First-principles data

free-standing (011) slab of polar orthorhombic (Pca21) HfO₂ with 4 cation layers, polar axis along c, 3 H₂O adsorbed on each surface and 1 H⁺ transferred from the positive to the negative surface per 37 Å² cell by r²SCAN+rVV10 (remark: not checked against measurements) → normalised mid-film polar displacement δ/δ_bulk along the bulk displacement direction 105 %, magnitude of the in-plane cation–anion polar displacement at the film center 0.208 Å, surface-normal component of the polar displacement at mid-thickness (cations vs. anions, toward the positive face) 0.219 Å